At the rev-vdW-DF2 level, Hacac adsorbed on Al/Cu-terminated η2-CuAl(001) (axes b < c < a) (Hacac: acetylacetone (enol)) shows a zero-point energy change on adsorption of 0.01 eV, a net Bader charge on the adsorbate of -1.62 e, a work function change on adsorption (one adsorbate per 1.23 nm²) of -0.19 eV and a highest harmonic wavenumber of the adsorbate of 3074 cm-1. At the rev-vdW-DF2 level, CH3CH2NCH2/Ni2Al3(10-11) (Al-terminated) shows a zero-point energy change on adsorption of 0.03 eV, a net Bader charge on the adsorbate of -1.56 e, a work function change on adsorption (one adsorbate per 1.21 nm²) of -0.24 eV and a highest harmonic wavenumber of the adsorbate of 3017 cm-1. At the rev-vdW-DF2 level, HCN adsorbed on Rh(100) shows a zero-point energy change on adsorption of 0.04 eV, a net Bader charge on the adsorbate of -0.56 e, a work function change on adsorption (one adsorbate per 1.16 nm²) of -0.13 eV and a highest harmonic wavenumber of the adsorbate of 2943 cm-1. At the rev-vdW-DF2 level, CO2* on Ir(100) shows a zero-point energy change on adsorption of -0.01 eV, a net Bader charge on the adsorbate of -0.83 e, a work function change on adsorption (one adsorbate per 1.19 nm²) of 0.17 eV and a highest harmonic wavenumber of the adsorbate of 1336 cm-1.